W_Ta in a-Ir45Ta55, sample mean, one value per site by PBEsol on r2SCAN geometries (remark: not checked against measurements; a learned potential made the glass; only 2 sites gave a value) => E_f of the substitutional defect relative to bulk W and bulk Ta 0.28 eV
Zr_Ta in a-TaN, sample mean, one value per site by RPBE on r2SCAN geometries (remark: not checked against measurements; a learned potential made the glass) => E_f of the substitutional defect relative to bulk Zr and bulk Ta -0.99 eV
O in place of one Si atom 3.0 Å below the Co/Si-terminated CoSi(100) surface, O relaxes off the site by rev-vdW-DF2 (remark: this method missed its lab check on pure metals; the clean slab may be magnetic) => incorporation energy of O in place of Si (vs. gaseous H2O less H2 for O, crystalline Si for the removed atom) 3.35 eV
Br_Ir defect 2.3 Å beneath the Al/Ir-terminated (110) surface of IrAl by RPBE on rescaled rev-vdW-DF2 geometries (remark: the same calculation in rev-vdW-DF2 missed its lab check on pure metals) => E_sub (Br from HBr(g) − ½H2(g), Ir to Ir(s)) 5.26 eV, solute segregation energy (zero at the corresponding site 4.4 Å deep, negative where this site is more stable) -1.19 eV
iodine incorporated at one Si lattice site 4.4 Å beneath the Si-terminated (111) surface of TiSi2 (C54), axes chosen so that a < b < c by RPBE on rescaled rev-vdW-DF2 geometries (remark: the same calculation in rev-vdW-DF2 missed its lab check on pure metals; the clean surface is partly reconstructed) => E_sub (I from HI(g) − ½H2(g), Si to Si(s)) 3.21 eV
O in place of one Ti atom 4.2 Å below the TiN(100) surface, off-site relaxation of O by BEEF-vdW on rescaled rev-vdW-DF2 geometries (remark: the same calculation in rev-vdW-DF2 missed its lab check on pure metals; run without spin, though it may be magnetic) => incorporation energy of O in place of Ti (vs. gaseous H2O less H2 for O, crystalline Ti for the removed atom) 6.37 eV
substitutional Zn at a lattice site 3.9 Å below the stepped Ru(10-15) surface by RPBE on rescaled rev-vdW-DF2 geometries (remark: the same calculation in rev-vdW-DF2 missed its lab check on pure metals) => substitutional energy of Zn at the Ru site (μ_Zn and μ_Ru from the pure solids) 0.39 eV
Ge_Ni in NiSi2(111) (Si-terminated, site depth 0.7 Å), off-site relaxation of Ge by RPBE on rescaled rev-vdW-DF2 geometries (remark: the same calculation in rev-vdW-DF2 missed its lab check on pure metals) => reaction energy for substituting Ge for Ni, consuming solid Ge and forming ferromagnetic solid Ni 1.74 eV, solute segregation energy (zero at the corresponding site 3.8 Å deep, negative where this site is more stable) -1.90 eV
Mo/Si-terminated tetragonal MoSi2(110) with one Si atom 2.3 Å below the surface replaced by Al by r2SCAN+rVV10 on rescaled rev-vdW-DF2 geometries (remark: the same calculation in rev-vdW-DF2 missed its lab check on pure metals) => substitutional energy of Al at the Si site (μ_Al and μ_Si from the pure solids) 0.21 eV, solute segregation energy (zero at the corresponding site 4.5 Å deep, negative where this site is more stable) 0.06 eV
Mo in place of one Al atom 2.1 Å below the Al/Ni-terminated NiAl(110) surface by r2SCAN+rVV10 on rescaled rev-vdW-DF2 geometries (remark: the same calculation in rev-vdW-DF2 missed its lab check on pure metals) => substitutional energy of Mo at the Al site (μ_Mo and μ_Al from the pure solids) 2.11 eV, solute segregation energy (zero at the corresponding site 4.2 Å deep, negative where this site is more stable) -0.42 eV
B in place of one Co atom in the top plane of the ferromagnetic Co(0001) surface by rev-vdW-DF2 (remark: this method missed its lab check on pure metals) => E_f(B_Co) vs. BH3(g) − 3/2 H2(g) and FM solid Co -0.71 eV, solute segregation energy (zero at the corresponding site 4.0 Å deep, negative where this site is more stable) -0.56 eV
single Si antisite atom on the Nb sublattice, 4.1 Å beneath the Si-terminated (10-12) surface of NbSi2 by RPBE on rescaled rev-vdW-DF2 geometries (remark: the same calculation in rev-vdW-DF2 missed its lab check on pure metals) => substitutional energy of Si at the Nb site (μ_Si and μ_Nb from the pure solids) 3.96 eV
Ti(0001) slab with a single Ta-for-Ti substitution at 2.2 Å depth by rev-vdW-DF2 (remark: this method missed its lab check on pure metals; magnetic, but relaxed without spin) => substitutional energy of Ta at the Ti site (μ_Ta and μ_Ti from the pure solids) 0.30 eV
Mo(110) slab with a single In-for-Mo substitution at 2.1 Å depth by RPBE on rescaled rev-vdW-DF2 geometries (remark: the same calculation in rev-vdW-DF2 missed its lab check on pure metals) => ΔE_sub (In from InH3(g) − 3/2 H2(g), Mo to Mo(s)) -0.40 eV, solute segregation energy (zero at the corresponding site 4.4 Å deep, negative where this site is more stable) 0.21 eV
Rh(100) slab with a single In-for-Rh substitution at 3.7 Å depth by RPBE on rescaled rev-vdW-DF2 geometries (remark: the same calculation in rev-vdW-DF2 missed its lab check on pure metals) => ΔE_sub (In from InH3(g) − 3/2 H2(g), Rh to Rh(s)) -1.86 eV
Al(111) slab with a single Ta-for-Al substitution at 2.4 Å depth by r2SCAN+rVV10 on rescaled rev-vdW-DF2 geometries (remark: the same calculation in rev-vdW-DF2 missed its lab check on pure metals) => substitutional energy of Ta at the Al site (μ_Ta and μ_Al from the pure solids) -0.62 eV, solute segregation energy (zero at the corresponding site 4.7 Å deep, negative where this site is more stable) 0.33 eV
Cu(100) slab with a single Cl-for-Cu substitution at 1.8 Å depth by BEEF-vdW on rescaled rev-vdW-DF2 geometries (remark: the same calculation in rev-vdW-DF2 missed its lab check on pure metals; metastable, as the impurity lies over 1 eV lower away from the site) => E_sub (Cl from HCl(g) − ½H2(g), Cu to Cu(s)) 2.23 eV, solute segregation energy (zero at the corresponding site 5.4 Å deep, negative where this site is more stable) 0.08 eV
C in place of one Ni atom in the top plane of the ferromagnetic Ni(100) surface, off-site relaxation of C by r2SCAN+rVV10 on rescaled rev-vdW-DF2 geometries (remark: the same calculation in rev-vdW-DF2 missed its lab check on pure metals) => E_f(C_Ni) referenced to CH4(g) − 2 H2(g) and to FM bulk Ni 1.93 eV, solute segregation energy (zero at the corresponding site 5.2 Å deep, negative where this site is more stable) -1.63 eV
Mg_Co defect 2.1 Å beneath the Al/Co-terminated (110) surface of CoAl by r2SCAN+rVV10 on rescaled rev-vdW-DF2 geometries (remark: the same calculation in rev-vdW-DF2 missed its lab check on pure metals; the slab may have a lower magnetic state) => reaction energy for substituting Mg for Co, consuming solid Mg and forming ferromagnetic solid Co 1.64 eV, solute segregation energy (zero at the corresponding site 4.1 Å deep, negative where this site is more stable) -0.90 eV
Nb(110) slab with a single Ga-for-Nb substitution at 2.2 Å depth by RPBE on rescaled rev-vdW-DF2 geometries (remark: the same calculation in rev-vdW-DF2 missed its lab check on pure metals) => ΔE_sub (Ga from GaH3(g) − 3/2 H2(g), Nb to Nb(s)) -1.47 eV, solute segregation energy (zero at the corresponding site 4.6 Å deep, negative where this site is more stable) 0.36 eV
substitutional As at the Co site 1.9 Å below the Co/Si-terminated CoSi2(110) surface by RPBE on rescaled rev-vdW-DF2 geometries (remark: the same calculation in rev-vdW-DF2 missed its lab check on pure metals; metastable, as a structure with a displaced host atom lies lower) => E_f(As_Co) vs. AsH3(g) − 3/2 H2(g) and FM solid Co 1.87 eV, solute segregation energy (zero at the corresponding site 3.8 Å deep, negative where this site is more stable) -0.10 eV
Cu_Ni substitutional defect 4.4 Å beneath the Ni-terminated (100) surface of δ-Ni2Si, unit cell with b < a < c by r2SCAN+rVV10 on rescaled rev-vdW-DF2 geometries (remark: the same calculation in rev-vdW-DF2 missed its lab check on pure metals; the clean slab may be magnetic) => reaction energy for substituting Cu for Ni, consuming solid Cu and forming ferromagnetic solid Ni 0.71 eV
one Ge atom filling a single W vacancy 1.2 Å beneath the Si-terminated (112) facet of tetragonal-phase WSi2, off-site relaxation of Ge by RPBE on rescaled rev-vdW-DF2 geometries (remark: the same calculation in rev-vdW-DF2 missed its lab check on pure metals; a host atom moved far off its site; metastable, as the impurity lies lower away from the site) => substitutional energy of Ge at the W site (μ_Ge and μ_W from the pure solids) 2.58 eV, solute segregation energy (zero at the corresponding site 5.1 Å deep, negative where this site is more stable) -1.36 eV
substitutional Zr at the Al site 2.5 Å below the Al/Sc-terminated Al3Sc(111) surface by BEEF-vdW on rescaled rev-vdW-DF2 geometries (remark: the same calculation in rev-vdW-DF2 missed its lab check on pure metals) => substitutional energy of Zr at the Al site (μ_Zr and μ_Al from the pure solids) 0.93 eV, solute segregation energy (zero at the corresponding site 4.9 Å deep, negative where this site is more stable) -0.18 eV
N in place of one Cu atom 1.0 Å below the Al-terminated θ-CuAl2(001) surface, N relaxes off the site by BEEF-vdW on rescaled rev-vdW-DF2 geometries (remark: the same calculation in rev-vdW-DF2 missed its lab check on pure metals; metastable, as a structure with a displaced host atom lies lower) => ΔE_sub (N from NH3(g) − 3/2 H2(g), Cu to Cu(s)) 0.20 eV
N_Si defect in the topmost plane of the Si-terminated (10-12) surface of TaSi2, off-site relaxation of N by RPBE on rescaled rev-vdW-DF2 geometries (remark: the same calculation in rev-vdW-DF2 missed its lab check on pure metals) => ΔE_sub (N from NH3(g) − 3/2 H2(g), Si to Si(s)) 1.45 eV, solute segregation energy (zero at the corresponding site 4.2 Å deep, negative where this site is more stable) -1.91 eV
Cu_Ni in a-Ni55W45, sample mean, one value per site by r²SCAN (remark: not checked against measurements; a learned potential made the glass) => E_f of the substitutional defect relative to bulk Cu and bulk Ni 0.51 eV
P in place of one Pd atom 2.3 Å below the Pd(111) surface, P relaxes off the site by r2SCAN+rVV10 on rescaled rev-vdW-DF2 geometries (remark: the same calculation in rev-vdW-DF2 missed its lab check on pure metals) => ΔE_sub (P from PH3(g) − 3/2 H2(g), Pd to Pd(s)) -1.53 eV, solute segregation energy (zero at the corresponding site 4.5 Å deep, negative where this site is more stable) -0.33 eV
Ge substituting for one Si atom at a depth of 0.4 Å in Si-terminated ZrSi2(021), axes c < a < b by rev-vdW-DF2 (remark: this method missed its lab check on pure metals) => substitutional energy of Ge at the Si site (μ_Ge and μ_Si from the pure solids) -0.34 eV, solute segregation energy (zero at the corresponding site 5.3 Å deep, negative where this site is more stable) -0.42 eV
substitutional Si at a lattice site 4.6 Å below the stepped Ir(211) surface by RPBE on rescaled rev-vdW-DF2 geometries (remark: the same calculation in rev-vdW-DF2 missed its lab check on pure metals) => substitutional energy of Si at the Ir site (μ_Si and μ_Ir from the pure solids) -0.24 eV
N in place of one Ir atom 3.5 Å below the Si-terminated IrSi(011) surface, axes b < a < c, N relaxes off the site by rev-vdW-DF2 (remark: this method missed its lab check on pure metals; a whole plane shifted sideways, so it may depend on the slab's size) => ΔE_sub (N from NH3(g) − 3/2 H2(g), Ir to Ir(s)) 2.39 eV
Bi_Ta in a-Ta36Si14N50, sample mean, one value per site by PBEsol on r2SCAN geometries (remark: not checked against measurements; a learned potential made the glass; the glass settled further at some sites; only 1 site gave a value) => E_f of the substitutional defect relative to bulk Bi and bulk Ta 4.19 eV